Calculations on NaGaVO4 (I-4) with PBEsol yield an elastic stiffness c13 of 35.86 GPa, an elastic stiffness c33 of 46.29 GPa, an elastic stiffness c44 of 21.43 GPa, a largest single-site spin moment (m_max) of 0.757 μB, a Poisson's ratio from the Hill-averaged bulk and shear moduli of 0.333 and a longitudinal wave velocity of the polycrystalline aggregate of 4.395 km s⁻¹.

Calculations on Na2Mg2PSb (P4mm) with PBEsol yield an elastic stiffness c13 of 18.80 GPa, an elastic stiffness c33 of 61.91 GPa, an elastic stiffness c44 of 15.09 GPa, a Poisson's ratio from the Hill-averaged bulk and shear moduli of 0.256, a longitudinal wave velocity of the polycrystalline aggregate of 4.571 km s⁻¹ and a vt (polycrystal) of 2.618 km s⁻¹.

Calculations on Ta2W (I4/mmm) with PBEsol yield an elastic stiffness c13 of 186.7 GPa, an elastic stiffness c33 of 344.6 GPa, an elastic stiffness c44 of 58.42 GPa, a Poisson's ratio from the Hill-averaged bulk and shear moduli of 0.373, a longitudinal wave velocity of the polycrystalline aggregate of 4.296 km s⁻¹ and a vt (polycrystal) of 1.935 km s⁻¹.

Calculations on SrAu2P (I-4m2) with PBEsol yield an elastic stiffness c13 of 48.44 GPa, an elastic stiffness c33 of 141.6 GPa, an elastic stiffness c44 of 5.44 GPa, an intraband plasma frequency ωp (isotropic average) of 3.357 eV, an ab-plane unscreened plasma frequency of 2.897 eV and a Drude plasma frequency for light polarized along c of 4.128 eV.